Task: estimate the HSE06 result for CaHfPb2O6 (P4mm).
Answer: calculated band gap 2.25 eV

Q: What does r2SCAN give for C3Se2 (Cmce) (with the lattice vectors of C3S2)?
A: The calculated band gap is 1.38 eV.

Q: What does rev-vdW-DF2 give for Mg2Al2S3Te2 (P-3m1)?
A: The calculated band gap is 2.07 eV.

Q: What does vdW-DF3-opt1 give for Zn2HgP6F6 (C2/m)?
A: The calculated band gap is 0.39 eV.

Task: estimate the HSE06+D3(BJ) result for TaW2S4Se2 (P3m1) ((0001) plane strained biaxially by +1.5%).
Answer: calculated band gap 0.00 eV

Q: What does optB88-vdW give for In4Al3P5As2 (R3m) (P = 6 GPa) (remark: doubtful: the result may owe much to the strain of another method's geometry)?
A: The calculated band gap is 1.08 eV.

Task: estimate the HISS result for CO2 (Pbcn).
Answer: calculated band gap 9.33 eV

Q: What does HSEsol give for ordered Mg0.5Hg0.5Se (Cc)?
A: The calculated band gap is 1.40 eV.